Calculated properties

2H-MoS$_{2}$ (P6$_{3}$/mmc), rhenium-for-molybdenum substitution neighboring a nitrogen-for-sulfur substitution, 2H polytype, at the measured lattice, charge 0, atom: Mo with 1 N at 2.03 Å and 5 S at 2.41 to 2.42 Å, 2.0 Å from the defect
functional: r2SCAN ΔSCF
remark: such values missed their lab check, which had only other elements
Mo 3d core-level shift (CLS) referenced to the ideal bulk crystal: 0.11 eV
initial-state contribution to the Mo 3d core-level shift relative to the perfect crystal: 0.08 eV
final-state relaxation contribution to the Mo 3d BE shift from the perfect-lattice value: 0.03 eV